1. Tl2PbBr4 in Pbam: r2SCAN+rVV10 hole effective mass along the c axis 0.61 m_e, m_h* along a 0.76 m_e, hole eff. mass (b direction) 1.5 m_e
2. hexagonal TiRb2Si3O9 in No. 176: r2SCAN in-plane (ab) hole effective mass 6.7 m_e, hole effective mass along the c axis 2.6 m_e
3. KNaAs2O6 in C2/c: r2SCAN m_h* along a 4.4 m_e, hole eff. mass (b direction) 24 m_e, effective mass of holes along c* 26 m_e
4. Ag3RhF6 in Fmmm: r2SCAN hole eff. mass (b direction) 1.7 m_e, hole effective mass along the c axis 4.4 m_e, m_h* along a 4.7 m_e
5. NaLiPuBr6 in P-31c: r2SCAN+rVV10 in-plane (ab) hole effective mass 7.7 m_e, hole effective mass along the c axis 1.6 m_e
6. monoclinic Nb3NaTe4O16 in No. 11: r2SCAN m_h* along a 1.8 m_e, hole eff. mass (b direction) 5.1 m_e, effective mass of holes along c* 7.4 m_e
7. tetragonal Mo2TaO6 in No. 102: r2SCAN+U in-plane (ab) hole effective mass 1.9 m_e
8. NaPbInCl6 in P-31c: r2SCAN+rVV10 in-plane (ab) hole effective mass 2.2 m_e, hole effective mass along the c axis 0.93 m_e